DFT results

Crystal  Space group  System  Method  Remark  Result
4H-SiC  P63mc, no. 186  interstitial O paired with interstitial N, 4H polytype, charge -1, Cs symmetry, local vibrational mode: the 5th highest of 5, in a phonon gap  DFT (r2SCAN)  -  kinetic energy fraction of the mode localized on a Si neighbor at 1.74 Å from the defect N 0.15; fraction of the mode's kinetic energy on a nearby C atom (largest contribution among 3 such atoms) 0.11; mode kinetic energy fraction on the 2nd-largest contributor of 3 nearby C atoms 0.11; proportion of the vibrational mode's kinetic energy localised on the nitrogen of the defect 0.08; kinetic energy fraction of the mode localized on a C neighbor at 1.42 Å from the defect N 0.07; modal KE fraction (nearby C, 3rd highest value of 3) 0.07
Hf_Mo in free-standing monolayer 2H-MoS2  -  -  rev-vdW-DF2  a lower bound, as the guest's own compounds aren't counted; not checked against measurements  formation energy E_f of the neutral defect in the Mo-rich limit, relative to hcp Hf -0.13 eV; formation energy E_f of the neutral defect in the S-rich limit, relative to hcp Hf -2.80 eV
substitutional Mg on the Ni site at the Σ3 (112)[1-10] symmetric tilt grain boundary of CsCl-type NiAl  -  Γ = 1/0.80 atoms/nm²  RPBE  not checked against measurements  lowest segregation energy, referenced to a substitutional site in bulk NiAl (negative values favour segregation) -0.43 eV
reaction Mo(CH3C(CH2)(CH3)N)((CH3)3CN)(N(CH3)2)2* → Mo((CH3)3CN)(N(CH3)2)2* + CH3C(CH2)(CH3)N* on Si-terminated tetragonal MoSi2(112)  -  -  harmonic transition-state theory on optB88-vdW//rev-vdW-DF2  the same calculation in rev-vdW-DF2 missed its lab check on barriers; the surface itself rearranges; the barrier may be far too high, as the path may not begin at the reactant's lowest pose  log10(k_rev/s⁻¹) at 300 °C, per site at unit coverages -15.5
surface reaction H2_ads + Cl_ads → HCl_ads + H_ads on Cu(111)  -  -  r2SCAN+rVV10//rev-vdW-DF2  not checked against measurements  energy of reaction with all species adsorbed separately 0.83 eV
aqueous [Sb(C4H4O6)(OH)(H2O)]  -  seesaw, singlet, ligand bound by 1 alcohol O and 1 carboxyl O, protonated at alcohol O and carboxyl O; ligand, in any protonation state: L-tartrate  B3LYP-D4/C-PCM with no outer waters  -  highest harmonic vibrational frequency 3815 cm-1
adatom of Ti on the Se face of free-standing Janus 2H-WSSe monolayer  -  -  hybrid DFT (HSE06)  the same atoms are lower as another defect; such sites, shapes and spins missed their lab check  total spin magnetization for charge state +2 2 Bohr magnetons; Ti–Se bond length to the nearest neighbor (q = +2) 2.53 angstrom; perpendicular height of the Ti atom above the sheet's outermost atomic plane for q = +2 1.61 angstrom; Bader net charge on titanium in charge state +2 1.36 e; total spin magnetization for charge state +1 3 Bohr magnetons; Ti–Se bond length to the nearest neighbor (q = +1) 2.63 angstrom
Pd_6 cluster on the clean m-HfO2(-111) surface  -  most stable isomer lying flat on the surface  r2SCAN+rVV10  -  shortest intracluster Pd–Pd distance 2.48 angstrom; shortest interatomic distance to O in the surface 2.07 angstrom; q_B(cluster) -0.05 e; μ_spin(cluster), Hirshfeld 0.0 Bohr magnetons; cluster–support adhesion energy, E_adh (gas-phase cluster fixed in the adsorbed geometry as reference, positive for binding) 7.33 eV
AlSb  -  interstitial H, Δμ_i = 0 for all elements, relative to the elemental phases  hybrid DFT (HSE06)  not checked against measurements  midgap formation energy 1.09 eV; energetically most favorable charge state, Fermi level halfway between VBM and CBM -1 e; defect formation energy of the +1 charge state for E_F at the valence band edge 0.67 eV; defect formation energy of the -1 charge state for E_F at the valence band edge 1.97 eV
Nb2CP MAX phase  -  structure optimized with r2SCAN  PBEsol + Boltzmann transport with a constant mean free path  the same calculation in r2SCAN missed its lab check  weak-field ordinary Hall coefficient at 295 K with the magnetic field along the a axis -1.06 ×10⁻¹⁰ m³/C; low-field ordinary Hall coefficient R_H at 295 K for B ∥ c -1.28 ×10⁻¹⁰ m³/C; ordinary Hall effect (OHE) coefficient averaged over orientations at 295 K (weak field, negative for electrons) -1.13 ×10⁻¹⁰ m³/C
Si3N4  P63/m  β-Si3N4-type structure, in hydrostatic tension  DFT (r2SCAN)  on a coarse k-mesh that may miss the band edges  energy gap E_g at the strain of maximum r2SCAN stress 1.21 eV
Si0.5Ge0.5(100)(2×1) with one F per dimer atom  -  etch step (*Ge)(*Si)SiF2 + H(g) → (*Si)SiHF2 + *Ge• (H• breaking the Si-Ge back bond, from the Si side; once the site has reacted with 1 F2), initial bond lengths of one Si at the site: Si–F 1.59 and 1.59 Å, Si–Si 2.34 Å, Si–Ge 2.38 Å, 1.22 nm² surface cell  HSE06-D3(BJ)//r2SCAN+rVV10 with a ωB97M-V cluster correction  not checked against measurements; its electronic state is in doubt; one random arrangement of the alloy  E(product) − E(separated reactants) -1.44 eV
Ta at the Cu(111)/TiN(111) coincidence interface with N-terminated TiN  -  one impurity atom per 0.66 nm², near-coincidence match of 4:3 surface cells, in-plane rotation 30°, misfit accommodated by straining TiN -2.4% and -2.4%  DFT (r2SCAN)  not checked against measurements; an idealized interface, with no sites tried inside the TiN; the two sides sheared, so it depends on the coverage  ΔE_seg (free surface) for a solute moving from a bulk Cu substitutional site onto the Cu fracture surface, negative if bound 0.00 eV
monoclinic Pd5B2  C2/c, no. 15  r2SCAN-relaxed structure, b < c < a  r2SCAN+SOC  -  ratio λ/⟨σ⟩ of mean free path to direction-averaged conductivity (constant λ) 15.5 ×10⁻¹⁶ Ω m²
MoO2(CH3)Br adsorbate on Mo(321)  -  -  r2SCAN+rVV10//rev-vdW-DF2  the same calculation in rev-vdW-DF2 missed its lab check; some starts fell apart, so it may be short-lived  E_form (ref. Mo(s), HBr(g), CH4(g), H2O(g), H2(g)) -5.17 eV
gas-phase ion-pair formation e⁻ + SiI(OMe) → Si(OMe)⁺ + I⁻ + e⁻  -  -  B2GP-PLYP-D3(BJ)//ωB97X-D3(BJ)  not checked against measurements  thermochemical reaction threshold ΔE(0 K) 6.38 eV
TiF4 adsorbed on bare NiSi(010), in the setting Pnma, whose b is the shortest axis  -  coverage 0.89 per nm², intact  vdW-DF2  not checked against measurements; partly dissociated, with a bond stretched by over 18%; the thin slab distorts; the surface is metastable, as it has a lower form  adsorption energy (negative if bound) -0.56 eV
oxidative-addition channel of the gas-phase Ir(acac)(CO) + CH4 reaction leading to IrH(acac)(CH3)(CO)  -  acac: acetylacetonate  ωB97X-D3(BJ)  -  Ir partial charge in the first reactant (Hirshfeld scheme) 0.11 e; r(C-H) for the reacting bond of reactant 2 1.10 angstrom; MBO of the reacting C–H bond in reactant 2 1.00; Hirshfeld charge of the carbon atom in the second reactant -0.17 e
gas-phase reaction Al3H3(CH3)6 → 3 AlH(CH3)2  -  -  PBE0-D3(BJ)  not checked against measurements  ΔH_diss at 298 K 257.4 kJ mol⁻¹; reaction entropy at 298 K and 1 bar 361 J/(mol K)
GaN(0001) surface with spectator H adatoms away from the reaction site  -  reaction NH3(g) + CH3* → NH2* + CH4(g) (exchange with a surface group; the molecule's H atom bonds to the surface group's C atom, and the rest of the molecule stays on the surface) at a surface Sc atom next to Ga, 3/4 ML H, with an H-terminated Ga neighbour, 1.05 nm² supercell  r2SCAN+rVV10  -  Bader atomic charge Q(Sc) of the reacting atom in the transition-state structure 1.93 e; Bader atomic charge Q(C) of the reacting atom in the transition-state structure -0.51 e; Bader atomic charge Q(N) of the reacting atom in the transition-state structure -1.25 e; Bader atomic charge Q(H) of the reacting atom in the transition-state structure 0.40 e
Ta  Im-3m  jump of one solute Sb atom into a neighboring Ta vacancy, 2.86 Å jump with fractional vector 0.5, 0.5, 0.5  DFT (PBEsol)  not checked against measurements  forward hop barrier 0.61 eV
α-Al2O3  R-3c, no. 167  Al monovacancy paired with a substitutional N impurity at the O site, charge +4, C1 symmetry, local vibrational mode: the 3rd highest of 3, mainly a stretch of O-N  HSE06 at r2SCAN's lattice  its lab check passed, but had no case like this  harmonic wavenumber 1079 cm-1
Si3H8* → SiH3SiHSiH3* + H* on Si-terminated TiSi(210) (b < c < a)  -  -  harmonic transition-state theory on RPBE//rev-vdW-DF2  an adsorbate has partly split; it probably has a faster way to split  log10 k_fwd (s⁻¹) at 200 °C 7.7; log10 k_fwd (s⁻¹) at 300 °C 8.7; log10 k_fwd (s⁻¹) at 400 °C 9.4
gaseous Co(SiH3)⁻  -  quartet, anion of: (silyl)cobalt  B2GP-PLYP-D3(BJ)//ωB97X-D3(BJ)  the doublet is spin-contaminated, so the true gap may differ much; a ground state's spin is unsure; an electronic state is unsure  electronic energy of the S = 1/2 state relative to the S = 3/2 state -0.55 eV
reaction 2 Ni(iPr-dad)2(g) + 1/2 Si2Cl6(g) → Ni2Si(s) + 4 CH3CHCH2(g) + 4 CH3CN(g) + 4 C2H2(g) + 4 HCN(g) + 13/2 H2(g) + 3 HCl(g)  -  iPr-dad: 1,4-diisopropyl-1,4-diazabutadiene  ωB97M(2) with measured sublimation enthalpies and rev-vdW-DF2's formation energy of the solid  the same calculation in ωB97M-V missed its lab check  reaction enthalpy ΔH at T = 298 K 20.05 eV
the gas-phase dissociation ClOF → ClO + F  -  -  r2SCAN-D4//ωB97X-D3(BJ)  not checked against measurements  energy required to break the bond at T = 0 K 1.68 eV
Sr3Sn5  Cmcm  r2SCAN structure, axes b < a < c  PBEsol + Boltzmann transport with a constant mean free path  not checked against measurements  transverse Lorentz-force magnetoresistance Δρ/ρ (mean over three axes, B × MFP = 100 T nm) 3.7 %; transverse Lorentz-force magnetoresistance Δρ/ρ (mean over three axes, B × MFP = 1000 T nm) 88 %; longitudinal Lorentz-force magnetoresistance Δρ/ρ_0 (three-axis mean, B × mean free path = 100 T nm) 2.0 %; longitudinal Lorentz-force magnetoresistance Δρ/ρ_0 (three-axis mean, B × mean free path = 1000 T nm) 36 %
hydrogenated amorphous silicon carbonitride (SiCN:H) with 39% H (modelled as Si36N22C28H54)  -  reaction Si-H + H2S → Si-SH + H2 of one molecule with one Si-H bond, at one 1.5 Å bond picked for a low transition state, with the attacked Si bonded to 2 H, 1 N and 1 C, and the leaving H to 1 Si  PBE0-D3(BJ) on r2SCAN+rVV10 geometries  the same calculation in r2SCAN+rVV10 missed its lab check on reaction energies; the glass is a bond-switching model  reaction energy (relative to the gas-phase molecule and pristine glass, by-product in the gas phase, negative if exothermic) -0.62 eV
rock salt AlN with Be on 16.7% of the cation sites and Hf on 16.7% of the cation sites  -  stress-free, one quasi-random Al32Be8Hf8N48 cell  r2SCAN+rVV10  -  CN_eff(N) 5.0; mean bond length of nitrogen atoms 2.002 angstrom
RuO(EtCp) adsorbed on Ru(0001)  -  -  r2SCAN+rVV10//rev-vdW-DF2  the same calculation in rev-vdW-DF2 missed its lab check  formation energy referenced to solid Ru and gas-phase CH4, H2O and H2 6.50 eV
gaseous AlH2I  -  name: dihydridoiodoaluminium  binary-encounter-Bethe (BEB) theory on Hartree-Fock orbitals with an ωB97M-V threshold  not checked against measurements  total electron-impact ionization cross section at 70 eV 9.06 Å²; total electron-impact ionization cross section at 100 eV 8.21 Å²; total electron-impact ionization cross section at 200 eV 5.87 Å²; total electron-impact ionization cross section at 500 eV 3.18 Å²; total electron-impact ionization cross section at 1000 eV 1.86 Å²
the Rh vacancy on fcc Rh(210)  -  in a larger cell of 180 sites, ideal cut  RPBE  not checked against measurements; this ideal face wouldn't be stable in equilibrium  energy of formation relative to the bulk -0.03 eV